Computed values

- amorphous SiO2 with 4.1 OH per nm², carrying the product of O-H* + Ru(EtCp)(dmpd) → O-Ru(EtCp)* + Hdmpd, H2 adsorbed, 1.45 nm² cell: r2SCAN+rVV10 (remark: one patch of a glass that a learned potential made; the precursor's own reaction is doubtful; the slab has a lower form) dipole moment change per cell upon adsorption (positive end outward = positive) 0.12 e Å, zero-point vibrational energy correction to E_ads 0.15 eV, harmonic adsorption entropy at 250 °C and 1 bar -121 J/(mol K)